DFT results

substrate-free HfO2 film with a thickness of 8 cation layers, cut parallel to the (101) plane of the polar Pca21 crystal, P along c, adsorption of 2 OH⁻ on the P+ surface and 2 H⁺ on the P− surface per 36 Å²
functional: r²SCAN+rVV10
remark: not checked against measurements
mean metal–ligand bond distance ⟨d⟩ in metal layer 1 numbered from the positive polar face: 2.071 Å
mean metal–ligand bond distance ⟨d⟩ in metal layer 2 numbered from the positive polar face: 2.118 Å
mean metal–ligand bond distance ⟨d⟩ in metal layer 3 numbered from the positive polar face: 2.154 Å
mean metal–ligand bond distance ⟨d⟩ in metal layer 4 numbered from the positive polar face: 2.146 Å
mean metal–ligand bond distance ⟨d⟩ in metal layer 5 numbered from the positive polar face: 2.146 Å
mean metal–ligand bond distance ⟨d⟩ in metal layer 6 numbered from the positive polar face: 2.154 Å

substrate-free ZrO2 film with a thickness of 6 cation layers, cut parallel to the (010) plane of the polar Pca21 crystal, c is the polar axis, O adatoms bound as peroxide, 1 per 27 Å² on each surface
functional: one-shot HSE06 on r²SCAN+rVV10 orbitals and geometries
remark: not checked against measurements; the k-mesh can miss a band edge
E_vac − E_VBM averaged over both surfaces: 8.05 eV
electron affinity χ (two-surface average): 2.93 eV
calculated electronic band gap (counting any surface states): 5.1 eV

lithium- and vanadium-codoped wurtzite AlN, with 4.17% and 4.17% of cation sites occupied, respectively, σ = 0, single SQS configuration, Al44Li2V2N48
functional: DFT (LDA)
static dielectric constant in the c-plane, strain-clamped: 8.99
ε∥(0) for E ∥ c at fixed strain: 11.16

wet-etch step in which aqueous HF2⁻ breaks the Ge-Sn bond of the GeSn cluster model GeF3-SnH3, 3 additional explicit water molecules, 1 M etchant, associative mechanism
functional: ωB97M-V/SMD//B3LYP-D4
remark: this method missed its lab check
reactant-complex free energy at 25 °C, referenced to the free reactants: 22.4 kJ/mol
G_rel of the Ge–F bond-forming, H-transfer transition state TS1 (25 °C, zero at separated reactants): 23.0 kJ/mol
ΔG(INT1, adduct) at 25 °C relative to separated reactants: 3.5 kJ/mol
G(TS2) − G(separated reactants) for the Ge–F bond-forming and H-transfer step at 25 °C: 25.5 kJ/mol
ΔG(separated reactants → adduct Int2) at 25 °C: 20.6 kJ/mol
ΔG(separated reactants → Ge-Sn cleavage TS3) at 25 °C: 114.9 kJ/mol

isolated neutral Zr–Ba diatomic system, lowest electronic state found, unrestricted calculation
functional: scalar-relativistic MP2
remark: unlike r2SCAN's
net unpaired electron count at an internuclear distance of 0.9 Å: 0.00
net unpaired electron count at an internuclear distance of 1 Å: 0.00
net unpaired electron count at an internuclear distance of 2 Å: 0.00
net unpaired electron count at an internuclear distance of 2.2 Å: 0.00

bimolecular gas-phase exchange IrH(CO)4 + SiH2Cl2 → IrCl(CO)4 + SiH3Cl
functional: transition-state theory with Eckart tunneling on r²SCAN-D4//ωB97X-D3(BJ)
remark: not checked against measurements; part of the path wasn't followed, so the barrier may be higher
common logarithm of the high-pressure limiting rate coefficient in cm³ molecule⁻¹ s⁻¹ at 100 °C: -39.6
common logarithm of the high-pressure limiting rate coefficient in cm³ molecule⁻¹ s⁻¹ at 200 °C: -34.3
common logarithm of the high-pressure limiting rate coefficient in cm³ molecule⁻¹ s⁻¹ at 300 °C: -30.7
common logarithm of the high-pressure limiting rate coefficient in cm³ molecule⁻¹ s⁻¹ at 400 °C: -28.2

substitutionally Sb-doped Σ5 (210)[001] symmetric tilt GB in fcc Cu, 1 Sb per 0.14 nm² of GB, tension ⊥ GB, 0 K, fixed lateral cell, 30-site bicrystal, min. lateral size 3.6 Å, GB–GB distance 12 Å
functional: DFT-PBEsol
remark: not checked against measurements; usually a few % past an instability
ideal tensile strength (maximum normal stress): 15.1 GPa

bare α-quartz SiO2(0001), closed by siloxane bridges, band of the scissor of CH2 bonded to C and N (mixed with the antisymmetric deformation of CH3 bonded to C; the higher in wavenumber of 2 such; one mode per cell) at the reacting site after the step Hf(NEtMe)4 → Hf(NEtMe)3* + NEtMe*, 1.4 nm² cell
functional: r²SCAN+rVV10
remark: the product may have lower forms
weight of the assigned motion in the band: 55 %